- surface reaction CHCCHCHO(ads) + O(ads) → CHCCHCO(ads) + OH(ads) on Rh(100): r²SCAN+rVV10//rev-vdW-DF2 (remark: not checked against measurements) reaction energy (each species adsorbed separately) 0.11 eV
- the aqueous cleavage of the Sn-O bond of Sn(CH3)(OH)2-OSn(OH)2CH3 (a cluster model of a tin-oxo resist) by H2O2 (keeping its O-O bond), 3 further explicit waters, etchant at 1 mol/L, a path on which the metal first binds the new group: ωB97M-V/C-PCM//B3LYP-D4 (remark: this method missed its lab check; the metal has fewer neighbors than in many solids, so may react far more easily than its film; the metal may hold too few waters; ωB97M-V's barriers on metals are below measured ones; forms with a further bridge, which can be much lower, were left out) Gibbs energy barrier at 25 °C (largest rise from the reactants or any minimum reached first) 20.5 kJ/mol, log10 of the Eyring rate per bond in s⁻¹ (25 °C, 1 mol/L of etchant) 9.2
- alpha-quartz SiO₂, defect pair of a substitutional Sn impurity at the Si site and a substitutional Ge impurity at the Si site, net magnetization 0 μB (q = 0), 1 μB (q = -1): HISS + one-dimensional multiphonon theory with HSE06 coupling (remark: the same atoms are lower as another defect; one vibration describes it poorly; near or past the s-wave limit, so it only shows fast capture; such values missed their lab check badly, and real capture can be far faster) direct multiphonon capture cross-section at 300 K (electron capture at charge 0) 3.6e-13 cm²
- Al3 N4 Y1 (space group Cm, No. 8), substitutional K impurity at the Y site, chemically ordered alloy: r2SCAN (remark: this charge state isn't settled) distance from the K atom to its nearest neighbour, N (charge 0) 2.27 Å, displacement of the K atom from the lattice site (charge 0) 0.25 Å, distance from the K atom to its nearest neighbour, N (charge -1) 2.26 Å, displacement of the K atom from the lattice site (charge -1) 0.22 Å, distance from the K atom to its nearest neighbour, N (charge -2) 2.33 Å, displacement of the K atom from the lattice site (charge -2) 0.08 Å